CsBaP (cesium barium phosphide) (space group P4/nmm) was studied in DFT-HSE06, where its bulk elastic modulus equals 16 GPa. FeCo4Pt6Cu (space group Pmm2) was studied in EAM (force field), where its bulk elastic modulus equals 225 GPa. KNaBeGeBr6 (space group R3) was studied in PET-MAD-S 1.6+D3(BJ) (machine-learned potential), where its bulk elastic modulus equals 14 GPa. LaPtInO6 (space group P312) was studied in MACE-MPA-0 (machine-learned potential), where its bulk elastic modulus equals 103 GPa.